First-principles data

* the reaction Rh(C2H4)2(acac)* → Rh(C2H4)(acac)* + C2H4* on Rh(211) precovered with 7.3 CO per nm², 1.78 nm² cell, acac: acetylacetonate: harmonic transition-state theory on RPBE//rev-vdW-DF2 (remark: the barrier may be far too high, as the path may not begin at the reactant's lowest pose; a lower path may have been missed; DFT didn't follow the whole path; may be too fast, as any rise to the separated fragments isn't counted; the reactant is unbound in this method, so this means little) log₁₀ of the forward rate constant kf (s⁻¹) at 200 °C -18.8, log₁₀ of the forward rate constant kf (s⁻¹) at 300 °C -13.4, log₁₀ of the forward rate constant kf (s⁻¹) at 400 °C -9.6
* reaction Mo(N(CH3)2)4* + H* → Mo(N(CH3)2)3* + HN(CH3)2* on Si-terminated Mo5Si3(110): harmonic transition-state theory on rev-vdW-DF2 (remark: this method missed its lab check on barriers; a lower path, on which other bonds change too, may exist; a much lower path may exist) 200 °C forward rate constant per site at unit coverages, log10(k/s⁻¹) -10.0, 300 °C forward rate constant per site at unit coverages, log10(k/s⁻¹) -6.4, 400 °C forward rate constant per site at unit coverages, log10(k/s⁻¹) -3.9, common logarithm of the rate constant of the back reaction in s⁻¹ per site, at 300 °C and unit coverages -12.9
* reaction HfBr4* + Si* → HfBr3* + SiBr* on Si-terminated HfSi(210) (axes b < c < a): harmonic transition-state theory on RPBE//rev-vdW-DF2 200 °C forward rate constant per site at unit coverages, log10(k/s⁻¹) -1.8, 300 °C forward rate constant per site at unit coverages, log10(k/s⁻¹) 0.7, 400 °C forward rate constant per site at unit coverages, log10(k/s⁻¹) 2.4, common logarithm of the rate constant of the back reaction in s⁻¹ per site, at 300 °C and unit coverages 3.2
* CHCHCHCHCCH* fragmentation step giving CHCHCH* + CHCCH* on a HfN(100) slab with an Hf/N mixed termination: harmonic transition-state theory on RPBE//rev-vdW-DF2 log₁₀ of the forward rate constant kf (s⁻¹) at 200 °C 0.3, log₁₀ of the forward rate constant kf (s⁻¹) at 300 °C 2.7, log₁₀ of the forward rate constant kf (s⁻¹) at 400 °C 4.3, common logarithm of the rate constant of the back reaction in s⁻¹ per site, at 300 °C and unit coverages 3.6
* dissociation of adsorbed MoCl₅ into adsorbed MoCl₄ and Cl on CO-precovered Mo(110) (5.3 CO per nm²), surface cell area 1.12 nm²: harmonic transition-state theory on RPBE//rev-vdW-DF2 (remark: an adsorbed state may be short-lived; it may split as it lands; may be too fast, as any rise to the separated fragments isn't counted) log₁₀ of the forward rate constant kf (s⁻¹) at 200 °C 9.8, log₁₀ of the forward rate constant kf (s⁻¹) at 300 °C 10.3, log₁₀ of the forward rate constant kf (s⁻¹) at 400 °C 10.6
* TiSi₂(111) surface reaction SiH₃Cl* → SiH₂Cl* + H* (C54 structure, Si-terminated slab, 15.4 at./nm² of preadsorbed F), surface cell area 1.36 nm²: harmonic transition-state theory on rev-vdW-DF2 (remark: this method missed its lab check on clean surfaces' barriers; the surface itself rearranges; the layer rearranges into a lower form than its reference; the layer has a lower arrangement that the search missed; the barrier may be too high, as the path starts above the reactants' lowest state; counts from the reactant's rearranged layer; the top may be too high, as its layer is in a higher form than the reactant's; may include a further rebuilding of the surface) log₁₀ of the forward rate constant kf (s⁻¹) at 200 °C -12.5, log₁₀ of the forward rate constant kf (s⁻¹) at 300 °C -8.5, log₁₀ of the forward rate constant kf (s⁻¹) at 400 °C -5.6
* breakup of the adsorbed nickel complex Ni(cyclo[CCHCHCHCH])(CH₂CHCH₂) into surface-bound Ni(CH₂CHCH₂) and cyclo[CCHCHCHCH] fragments on NiAl(110) terminated by aluminum and nickel: harmonic transition-state theory on optB88-vdW//rev-vdW-DF2 (remark: the same calculation in rev-vdW-DF2 missed its lab check on barriers; an adsorbate's ring lies on the surface, and has nearly left its metal) log₁₀ of the forward rate constant kf (s⁻¹) at 200 °C 7.2, log₁₀ of the forward rate constant kf (s⁻¹) at 300 °C 8.3, log₁₀ of the forward rate constant kf (s⁻¹) at 400 °C 9.1
* reaction chd* → cyclo[CH2CHCHCHCHCH]* + H* on Ru(0001) precovered with 1.3 PhEt per nm², 1.59 nm² cell, PhEt: ethylbenzene, chd: 1,3-cyclohexadiene: harmonic transition-state theory on rev-vdW-DF2 (remark: this method missed its lab check on clean surfaces' barriers; may be too fast, as any rise to the separated fragments isn't counted) log₁₀ of the forward rate constant kf (s⁻¹) at 200 °C 13.0, log₁₀ of the forward rate constant kf (s⁻¹) at 300 °C 13.1, log₁₀ of the forward rate constant kf (s⁻¹) at 400 °C 13.1
* the reaction cyclo[CH2CH2CH2CHCHCH]* → chd* + H* on Ir(100), chd: 1,3-cyclohexadiene: harmonic transition-state theory on r²SCAN+rVV10//rev-vdW-DF2 (remark: the same calculation in rev-vdW-DF2 missed its lab check on barriers) log₁₀ of the forward rate constant kf (s⁻¹) at 200 °C 10.4, log₁₀ of the forward rate constant kf (s⁻¹) at 300 °C 10.9, log₁₀ of the forward rate constant kf (s⁻¹) at 400 °C 11.3, common logarithm of the rate constant of the back reaction in s⁻¹ per site, at 300 °C and unit coverages 3.8
* reaction AlH2(acac)* → AlH(acac)* + H* on Al/Ru-terminated RuAl(110), acac: acetylacetonate: harmonic transition-state theory on r²SCAN+rVV10//rev-vdW-DF2 (remark: the same calculation in rev-vdW-DF2 missed its lab check on barriers; the slab's lower magnetic state isn't used) log₁₀ of the forward rate constant kf (s⁻¹) at 200 °C 12.4, log₁₀ of the forward rate constant kf (s⁻¹) at 300 °C 12.5, log₁₀ of the forward rate constant kf (s⁻¹) at 400 °C 12.7, log₁₀ of the surface reaction probability per collision from the gas phase at 300 °C 0.0
* cleavage of Si₂Cl₆* to 2 SiCl₃* on Co/Si-terminated CoSi(100) at 3.4 PF₃ nm⁻² precoverage, surface cell area 1.17 nm²: harmonic transition-state theory on RPBE//rev-vdW-DF2 (remark: the barrier may be far too high, as the path may not begin at the reactant's lowest pose; may be too fast, as any rise to the separated fragments isn't counted; further bonds break past the saddle; the reactant is unbound in this method, so this means little) log₁₀ of the forward rate constant kf (s⁻¹) at 200 °C -14.8, log₁₀ of the forward rate constant kf (s⁻¹) at 300 °C -10.0, log₁₀ of the forward rate constant kf (s⁻¹) at 400 °C -6.6
* SiH₂Cl₂* → SiH₂Cl* + Cl* on Ni/Si-terminated NiSi(111) with 1.9 EtCp/nm² preadsorbed, surface cell area 1.54 nm²: harmonic transition-state theory on optB88-vdW//rev-vdW-DF2 (remark: the same calculation in rev-vdW-DF2 missed its lab check on clean surfaces' barriers; an adsorbed state may be short-lived; only an estimate, as no saddle converged) log₁₀ of the forward rate constant kf (s⁻¹) at 200 °C 9.3, log₁₀ of the forward rate constant kf (s⁻¹) at 300 °C 9.6, log₁₀ of the forward rate constant kf (s⁻¹) at 400 °C 9.9